Simulation summary

With DFT-r2SCAN, we obtain for trigonal PbCdS₂ [P3m1] (at 1 GPa) a unit-cell edge length a of 4.161 Å, a lattice constant c of 7.811 Å, a density of 5.442 g/cm3, a mean nearest-neighbor separation of 2.600 Å, a minimum distance from S to its nearest neighbors of 2.524 Å and a longest S bond length in the first coordination shell of 2.756 Å. With DFT-r2SCAN, we obtain for ZrSnSe4 [Cmmm] (at 4.5 GPa) a unit-cell edge length a of 8.821 Å, a lattice constant b of 8.927 Å, a lattice constant c of 3.881 Å, a density of 5.714 g/cm3, a mean nearest-neighbor separation of 2.618 Å and a minimum distance from Se to its nearest neighbors of 2.617 Å. Calculations on monoclinic silicon(IV) oxide (SiO₂) [C2/c] (-4.5% uniaxial strain along [010]) with DFT-PBEsol yield a unit-cell edge length a of 9.000 Å, a lattice constant b of 4.749 Å, a density of 2.345 g/cm3, a mean nearest-neighbor separation of 1.615 Å, a minimum distance from O to its nearest neighbors of 1.609 Å and a longest O bond length in the first coordination shell of 1.626 Å. Experiment gives unstrained SiO2 (hexagonal) a density of 2650 kg/m³ (298 K). Calculations on orthorhombic CuAsF₄ [Cmmm] (at 8 GPa) with DFT-PBEsol yield a unit-cell edge length a of 6.499 Å, a lattice constant b of 6.578 Å, a lattice constant c of 3.407 Å, a density of 4.891 g/cm3 and a mean nearest-neighbor separation of 1.988 Å. Calculations on a 2D form of ZrSn₂Se₆ with DFT (LDA) yield a unit-cell edge length a of 3.739 Å, a lattice constant b of 19.61 Å, a mean nearest-neighbor separation of 2.665 Å and a distance between the outermost atomic planes of 3.197 Å. Calculations on cubic BST 50/50 (BaSrTi₂O₆) [Fm-3m] with DFT-PBE yield a unit-cell edge length a of 7.969 Å, a density of 5.468 g/cm3 and a mean nearest-neighbor separation of 2.157 Å. Calculations on Hf9Ni5Ge8 [Immm] with DFT-PBE yield a unit-cell edge length a of 3.815 Å, a lattice constant b of 9.071 Å and a lattice constant c of 21.05 Å. Calculations on IrCo3 [Cmc21] with DFT-PBE yield a unit-cell edge length a of 8.292 Å, a lattice constant b of 5.134 Å, a lattice constant c of 4.494 Å, a density of 12.81 g/cm3 and a mean nearest-neighbor separation of 2.524 Å.